Computed values

## single Mo adatom on a single pseudomorphic layer of Au on W(110)
RPBE results
remark: the same calculation in r2SCAN+rVV10 missed its lab check on metal adatoms; the added element's arrangement is assumed
adsorption energy from the free atom (negative if bound): -2.151 eV

## single W adatom on a single pseudomorphic layer of Pd on Ru(0001)
r²SCAN+rVV10 results
remark: this method missed its lab check on metal adatoms; functionals disagree on its spin; the added element's arrangement is assumed
adsorption energy from the free atom (negative if bound): -3.865 eV

## single Co adatom on Mo(110) with 0.25 ML Ni substituted into the top layer
r²SCAN+rVV10 results
remark: this method missed its lab check on metal adatoms; the program warned about an electronic state; the added element's arrangement is assumed
adsorption energy from the free atom (negative if bound): -4.407 eV

## single Ru adatom on Cu(100) with 0.25 ML Mo substituted into the top layer
r²SCAN+rVV10 results
remark: this method missed its lab check on metal adatoms; the added element's arrangement is assumed
adsorption energy from the free atom (negative if bound): -5.310 eV

## a single Al adatom on bare cubic TaN(100), distorted
r²SCAN+rVV10 results
remark: this method missed its lab check on metal adatoms; the slab's magnetism may be an artefact; a soft, vacancy-free slab, unlike the real crystal
adsorption energy from the free atom (negative if bound): -3.381 eV

## single Ag adatom on Ag(111) under 3% biaxial tensile strain
DFT (PBEsol) results
remark: the same calculation in r2SCAN+rVV10 missed its lab check on metal adatoms
adsorption energy from the free atom (negative if bound): -2.314 eV

## Al adatom on Al(100)
r²SCAN+rVV10 results
remark: this method missed its lab check on metal adatoms
adsorption energy from the free atom (negative if bound): -3.198 eV

## single Cu adatom on Ta(110) with 0.25 ML Pd substituted into the top layer
DFT (PBEsol) results
remark: the same calculation in r2SCAN+rVV10 missed its lab check on metal adatoms; the added element's arrangement is assumed
adsorption energy from the free atom (negative if bound): -3.768 eV